formula, symmetry, case, functional, remark, result
3C-silicon carbide, -, "point defect Ag_{Si}, 3C polytype, charge +1, spin 1, about C3v symmetry, nucleus: C with 3 Si at 1.88 Å and 1 Ag at 2.13 Å, 3.45 Å from the atom with the most spin", r2SCAN on HSE06 geometries, in a test radical the isotropic part was over 25% off the all-electron value, isotropic ¹³C hyperfine coupling a -0.36 MHz; axial ¹³C hyperfine coupling b (A∥ = a + 2b) -2.08 MHz
beta-silicon nitride, -, "(v_{N} + Hf_{Si}) complex, on the N site with 3 Si neighbours at a mean 1.73 Å, net spin 0 μB at charge +3 and 1 μB at charge +2, in a metastable form at charge +2", DD-r2SCAN, one charge is never the lowest (negative U); such values missed their lab check, vertical emission energy if radiative (electron capture at charge +3) 4.37 eV; vertical photoionization energy (hole release from charge +3) 2.58 eV
Al interstitial in a-Hf2Si2O5N2, -, "charge +1, mean over cells", r²SCAN, not checked against measurements; a learned potential made the glass; a lower path may be missing; charge or spin leaves the guest in some cells, barrier to migrate 10 Å from its lowest site 3.72 eV
adsorbate-free (111) surface of CoSi2 with Si/Co/Si as its top three atomic layers, -, "I atom (bonded to Si and Co of the surface; one of 2 alike) of reacted SiI4 (split into I2Si (on Co and Si) and 2 × I (on Co and Si)), coverage 0.91 per nm²", r2SCAN ΔSCF on r2SCAN+rVV10 geometries, not checked against measurements; other products may be lower, "core-level I 3d5/2 binding-energy shift (relative to I bonded to Si in gaseous SiI4, after adding the adsorbate-free surface's work function) -1.71 eV; initial-state part of the I 3d5/2 shift (relative to I bonded to Si in gaseous SiI4, after adding the adsorbate-free surface's work function) 0.84 eV; final-state (screening) part of the I 3d5/2 shift (relative to I bonded to Si in gaseous SiI4, after adding the adsorbate-free surface's work function) -2.55 eV"
AlMe2(OiPr) adsorbed on bare In0.5Ga0.5As(110), -, "coverage 0.51 per nm², intact", rev-vdW-DF2//r2SCAN+rVV10, "the same calculation in r2SCAN+rVV10 missed its lab check; the alloy is an ordered stand-in; counts from the monomer, though the vapour can be largely dimers", adsorption energy (negative if bound) -1.47 eV
non-crystalline In-Zn oxide of metal composition In:Zn = 1:2, -, "O atom (neighbours Zn at 1.93 Å (which has 4 O), Zn at 1.96 Å (4 O), In at 2.17 Å (6 O), In at 2.35 Å (6 O)), defect-free, quenched sample 3, 1 eV broadening, energy scale calibrated to ZnO's measured peak", r2SCAN with a full core hole, not checked against measurements; a learned potential made the glass, peak cross-section of the O K-edge absorption (1st of 4 peaks) 0.90 Mb; peak cross-section of the O K-edge absorption (2nd of 4 peaks) 0.90 Mb; peak cross-section of the O K-edge absorption (3rd of 4 peaks) 0.75 Mb; peak cross-section of the O K-edge absorption (4th of 4 peaks) 0.45 Mb
tantalum mononitride (TaN), "P-6m2, #187", "(10-10) cleavage through a layer of interstitial C, WC-type structure, 2.95 C per nm² or 1 per 4 primitive cells of the plane, neutral cell, cut between atomic planes 1.70 Å apart, with N outermost on one side and Ta on the other", r²SCAN, r2SCAN probably overstates the clean faces' magnetism, "rigid separation energy (at a rigid opening of 2.2 Å) 5.237 J/m²; rigid separation energy (rigidly separated, far apart) 5.417 J/m²"
non-crystalline Ga-Zn oxide of metal composition Ga:Zn = 1:5, -, "Zn atom (bonded to 4 O at 1.89 to 2.04 Å), defect-free, quenched sample 3", LAK on r2SCAN geometries, such values missed their lab check; a learned potential made the glass, quadrupole coupling C_Q of ⁶⁷Zn -20.8 MHz
LaAlO3 in the amorphous state, -, "reaction Al-O + HCl → Al-Cl + H-O of one molecule with one Al-O bond, at one 1.73 Å bond picked as typical, with the attacked Al bonded to 4 O, and the leaving O to 2 Al and 2 La at angles of 84°, 118° and 131° to the bond", rev-vdW-DF2 on r2SCAN+rVV10 geometries, the same calculation in r2SCAN+rVV10 missed its lab check on reaction energies; a learned potential made the glass; other bonds change too; the search is unsure in glasses with a metal; the molecule falls apart with no barrier; the attacked bond doesn't fully break; includes a lasting rearrangement of the glass, "reaction energy (from the free gas and the empty glass, negative if favourable) 0.78 eV"
β-Ga2O3 (space group C2/m) doped with 6.3×10²⁰ cm⁻³ As substituting for 1.67% of the Ga, -, "periodic array of neutral dopants, site beside 6 O, at the undoped r2SCAN lattice, site symmetry m, no spin-orbit coupling", LAK on r2SCAN geometries, "not checked against measurements; another form is close in energy, and other methods may prefer it", shift on doping of the lowest level into which the valence band edge splits -0.119 eV; spectral weight of the lowest level into which the valence band edge splits 10 %; shift on doping of the second-lowest level into which the valence band edge splits -0.004 eV; spectral weight of the second-lowest level into which the valence band edge splits 87 %
gas-phase dissociative electron attachment e⁻ + Ge(OH)(iPr-amd) → Ge(iPr-amd)⁻ (rearranged) + OH, -, "iPr-amd: N,N'-diisopropylacetamidinato", ωB97M-V//ωB97X-D3(BJ), not checked against measurements, thermochemical threshold energy at 0 K 4.01 eV
gallium(III) nitride (GaN), -, "(Sc_{Ga} + P_{N}) complex, net spin 1 μB at charge +1 and 0 μB at charge 0", DD-r2SCAN, "the pair isn't bound at some charges; from an extrapolated curve; such barriers missed their lab check, and real ones can be far lower", classical capture barrier from the configuration-coordinate curves (hole capture at charge 0) 0.00 eV; Marcus capture barrier (hole capture at charge 0) 0.00 eV
reaction Si(CH3)2(CHCH2)* → Si(CH3)2* + CH2CH* on Al/Cu-terminated θ-CuAl2(101), -, -, rev-vdW-DF2, not checked against measurements, reaction energy (each species adsorbed separately) 0.13 eV
amorphous phase of In-Ga-Zn-O with 1:3:6 cation stoichiometry, -, "O atom (bonded to 1 Ga and 2 Zn; 3.26 Å from the defect) at an O vacancy (charge 0; the missing O was bonded to 4 Zn; nearest metals Zn at 1.6 Å, Zn at 1.8 Å, Zn at 1.8 Å, Zn at 2.9 Å and Zn at 3.1 Å)", LAK on r2SCAN geometries, such values missed their lab check; a learned potential made the glass, quadrupole coupling C_Q of ¹⁷O 2.66 MHz
non-crystalline In-Zn oxide of metal composition In:Zn = 2:1, -, "O atom (bonded to 2 In and 2 Zn; 3.02 Å from the defect) at an O vacancy holding one H (charge +1; as H on metal; the missing O was bonded to 3 In; nearest metals In at 1.7 Å, In at 2.0 Å, In at 3.3 Å, Zn at 3.5 Å and In at 3.6 Å)", r²SCAN, "not checked against measurements; a learned potential made the glass; includes a lasting rearrangement of the glass; without the cell's charged background, about 0.2 eV higher per unit of positive charge; with the core hole its sign may differ", initial-state O 1s binding-energy shift (relative to its element's mean in the defect-free film) -0.14 eV; initial-state O 1s binding-energy shift (relative to the same atom without the defect) -0.31 eV
As dangling bond (backed by two Ga) with O in place of the As near the interface of Al2O3 on As-terminated GaAs(001), -, "0.7 Å into the GaAs from interface 1, the upper As-terminated (001) face of GaAs against Al2O3", TASK, one site in one model; shallow levels aren't counted, stable charge across the gap of GaAs 0.00 e